DFT results

Q: What does GGA-PBEsol give for Ti4FeMgO8 in F-43m?
A: The atomic volume is 10.6 A^3/atom.